DFT results

When cerium-doped, cation-deficient ZnO, hexagonal BN-like polymorph with planarity enforced, 4.17% dopant and 4.17% compensating vacancies on cation sites (0 GPa, Zn44Ce2O48 quasirandom supercell, single configuration) is calculated with LDA (remark: not checked against measurements), the cell parameter a is 3.386 angstrom and the c is 4.414 angstrom.